First-principles data

- CaNi₄P₃ [P4/mmm]: DFT (r2SCAN) magnetic moment 0.0 μB per atom
- Cd₃MnSe₄ [P4̄3m]: r2SCAN+rVV10 magnetic moment 0.0 μB per atom
- CsMnInF₆ [F4̄3m]: r2SCAN+U magnetic moment 0.0 μB per atom
- Ti₃RhIr₂Bi₃ [Imm2]: r2SCAN+rVV10 magnetic moment 0.0 μB per atom